First-principles data

aqueous Si-N scission with H$_{3}$PO$_{4}$ as the etching species (Si(OH)$_{3}$-N(CH$_{3}$)SiH$_{3}$ cluster for SiCN), 3 further explicit waters, etchant at 1 mol/L, associative path by ωB97M-V/SMD//B3LYP-D4 (remark: this method missed its lab check; a structure keeps a stray imaginary mode) → electronic energy of TS2 (Si-N bond cleavage) relative to the separated reactants -66.5 kJ/mol